First-principles data

| Crystal | Space group | Theory | Remark | Maximum zone-center phonon frequency (no LO-TO splitting) [cm-1] |
|---|---|---|---|---|
| Cd3HgS3Te | R3m, rhombohedral | PET-OMAD-S (machine-learned potential) | without LO-TO splitting | 264 |
| TiNbWN3 | P-6, hexagonal | MACE-MPA-0 (machine-learned potential) | without LO-TO splitting | 527 |
| TiOs2Si | Fm-3m, cubic | HSE06 | without LO-TO splitting | 318 |
| Ti4PAsBiSb | P2/m | HSE06 | without LO-TO splitting | 468 |